First-principles data

the reaction SiHF2* → SiHF* + F* on Mo(111) was studied in harmonic transition-state theory on RPBE//rev-vdW-DF2, where its decadic logarithm of the forward rate coefficient in s⁻¹ at 200 °C equals 10.0, its decadic logarithm of the forward rate coefficient in s⁻¹ at 300 °C equals 10.6, its decadic logarithm of the forward rate coefficient in s⁻¹ at 400 °C equals 11.0 and its base-10 logarithm of the per-site reverse rate constant in s⁻¹ at 300 °C and unit coverages equals 7.5.

NO adsorbed on bare anatase TiO2(101) (coverage 0.86 per nm², intact) was studied in HSE06-D3//r2SCAN+rVV10 (remark: not checked against measurements), where its adsorption energy (negative if bound) equals -0.37 eV.

A potassium-on-molybdenum substitution in 2H-MoS2 (#194) was studied in r2SCAN+rVV10 (remark: a lower state may be missing; the spin is unsure), where its number of unpaired electrons per defect of charge -2 equals 1, its number of unpaired electrons per defect of charge -3 equals 0.0 and its m_loc(K), q = -2, PAW-sphere projection equals 0.02 μB.

A nickel-on-silicon substitution in 4H-SiC (4H polytype, charge -1, spin 3/2, on the hexagonal site of Si, about C3v symmetry, nucleus: Ni with 4 C at 1.97 to 1.99 Å, part of the defect and with the most spin) was studied in DD-PBE0 on HSE06 geometries, where its net spin within the atom's Voronoi cell equals 1.625 electrons.

An In atom (bonded to 5 O; 2.76 Å from the defect) at interstitial H (charge -1; as a hydroxyl; nearest metals In at 2.5 Å, Zn at 2.6 Å, In at 2.8 Å, Zn at 2.8 Å and Zn at 2.8 Å) in low-density a-InGaZnO4 model with ρ = 4.75 g·cm⁻³ was studied in r2SCAN (remark: such values missed their lab check, which had only other elements; a learned potential made the glass; metals trap two of the electrons, and in HSE06 such forms are almost never as stable as charge +1; includes a lasting rearrangement of the glass), where its ¹¹⁵In NQCC (C_Q) equals -206 MHz and its EFG asymmetry parameter η equals 0.59.

Within PBEsol (partly with r2SCAN force constants) + T-matrix and Boltzmann transport, hydrogen at an interstitial site in zincblende GaAs (#216) (charge -1, no free-carrier scattering, 1e20 defects/cm³) (remark: the same calculation in r2SCAN missed its lab check on dopants that give free carriers; the defect's scattering is probably a little low; from a small supercell, whose images affect the defect strongly) is found to have a k_L (T = 200 K) of 27.9 W/m·K, a k_L (T = 400 K) of 15.7 W/m·K and a k_L (T = 600 K) of 10.9 W/m·K.

CHC adsorbed on Ni/Si-terminated NiSi(111) (1.16 nm² cell) was studied in rev-vdW-DF2 (remark: the surface itself rearranges), where its work function at a coverage of 10.4 per nm² equals 3.40 eV and its Bader net charge per adsorbed species (mean) at 10.4/nm² equals -1.37 e.

F at the Σ3 (112)[1-10] symmetric tilt grain boundary in fcc Rh (substituting for Rh, 1.41 solute atoms per nm²) was studied in r2SCAN, where its minimum F-Rh internuclear distance equals 2.12 Å, its QTAIM (Bader) atomic charge of the F solute equals -0.67 e and its additional expansion perpendicular to the boundary plane vs. the clean boundary equals -0.01 Å.